Calculated properties

compound	symmetry	theory	spin magnetic moment μ_S on the iron atom [μ_B]	measured
FeI2	P-3m1	BEEF-vdW	3.44	ordered moment = 3.7 μB (CdI2 type, for Fe)